DSH gives rhombohedral BiFeO3 (R3c) (+2% biaxial strain in the (10-10) plane, other dimensions held) a calculated energy band gap of 4.49 eV.